Calculated properties

cubic ordered ZrRhSb₀.₇₅As₀.₂₅ (space group P4̄3m, #215) was studied in SevenNet-l3i5 (machine-learned potential), where its heat of formation equals -0.96 eV atom⁻¹.
Within r2SCAN meta-GGA, kesterite copper cadmium germanium selenide is found to have a heat of formation of -0.41 eV atom⁻¹.
trigonal Co₅Cu₄Ge₂Sb (space group P3m1, #156) was studied in PET-OMat-S (machine-learned potential), where its heat of formation equals 0.08 eV atom⁻¹.
Within PBE+U, orthorhombic MnBi₂Ta₂O₉ (space group Cmc2₁, #36) is found to have a heat of formation of -2.61 eV atom⁻¹.
Within DFT (PBEsol), rhombohedral tungsten diboride (space group R3̄m, #166) is found to have a heat of formation of -0.38 eV atom⁻¹.
hexagonal Co₃Ni (space group P6̄m2, #187) was studied in WC, where its heat of formation equals 0.00 eV atom⁻¹.
Within r2SCAN+rVV10, orthorhombic ordered Hf₃Co₂Si₁.₅Ge₁.₅ (space group Amm2, #38) (remark: doubtful: it includes the strain energy of another functional's geometry) is found to have a heat of formation of -0.74 eV atom⁻¹.
Within DFT (PBEsol), trigonal CuGe₂SSe₂ (space group P3m1, #156) is found to have a heat of formation of -0.20 eV atom⁻¹.
Within DFT (PBEsol), tetragonal Ti₂Co₃Ni₂Al₃ (space group P4mm, #99) is found to have a heat of formation of -0.56 eV atom⁻¹.
rhombohedral Mg₆S₅Se (space group R3m, #160) was studied in DFT (PBEsol), where its heat of formation equals -1.38 eV atom⁻¹.
NbSe3 (space group P21/m) was studied in r2SCAN+D3(BJ), where its heat of formation equals -0.76 eV atom⁻¹.
Ga3PAsSb (space group P3m1) was studied in DFT (PBEsol), where its heat of formation equals -0.22 eV atom⁻¹.
Within WC, monoclinic SrPbHgO₂Cl₂ (space group Cm, #8) is found to have a heat of formation of -1.71 eV atom⁻¹.
Within DFT (PBEsol), cubic Ti₆Al₂C (space group Fm3̄m, #225) is found to have a heat of formation of -0.43 eV atom⁻¹.
Within HSE06 hybrid DFT, CoAg2Cu2Al5 (space group Cm) is found to have a heat of formation of -0.12 eV atom⁻¹.
monoclinic Sn₆Ge₇Pb₃ (space group Pm, #6) was studied in SevenNet-l3i5 (machine-learned potential), where its heat of formation equals 0.10 eV atom⁻¹.
tetragonal Pb₃SnSe₂Te₂ (space group P4mm, #99) was studied in PET-OMat-S (machine-learned potential), where its heat of formation equals -0.43 eV atom⁻¹.
In the lab, HgO (Pnma) shows a formation enthalpy of -90.8 kJ/mol (298 K). hexagonal mercuric oxide (space group P6₃mc, #186) was studied in DFT (PBEsol), where its heat of formation equals -0.26 eV atom⁻¹.
Within HSE06 hybrid DFT, orthorhombic Sr₂Ag₂SeTeF₂ (space group Cmm2, #35) is found to have a heat of formation of -2.13 eV atom⁻¹.
HfPdNiGa (space group F-43m) was studied in DFT-LDA, where its heat of formation equals -0.66 eV atom⁻¹.
Ge2Zn2SeTe3 (space group P3m1) was studied in MS-B86bl (remark: doubtful: it includes the strain energy of another functional's geometry), where its heat of formation equals -0.10 eV atom⁻¹.
Within r2SCAN meta-GGA, trigonal W₂Ru (space group P3̄m1, #164) is found to have a heat of formation of 0.23 eV atom⁻¹.
Within r2SCAN+rVV10, orthorhombic InB₃N₂P₂ (space group Pmm2, #25) is found to have a heat of formation of -0.04 eV atom⁻¹.
orthorhombic CoPdZnO₄ (space group Imma, #74) was studied in DFT (PBEsol), where its heat of formation equals -0.96 eV atom⁻¹.